Computed values

α-cristobalite SiO2(101) with 4.9 single silanols per nm², surface O atom (bonded to H and Si, and to In of the adsorbate; level with the adsorbate-free surface's top heavy atom) beside the adsorbed product of the step O-InMe2* + O3 → O-InMe(OOOMe)* (earlier: InMe3 binds at O-H and loses Me as CH4), coverage 0.61 per nm²
functional: r2SCAN ΔSCF on r2SCAN+rVV10 geometries
remark: its lab check passed, but had no case like this; the product may have lower forms
O 1s BE (vs. E$_{vac}$ of the adsorbate-free surface, one-point calibration to experiment): 539.41 eV
ΔBE(O 1s) vs. the substrate peak: 1.44 eV
O 1s core-level shift excluding final-state screening, relative to the same line of the substrate: 1.21 eV
final-state (screening) contribution to the O 1s binding energy shift from the substrate line: 0.23 eV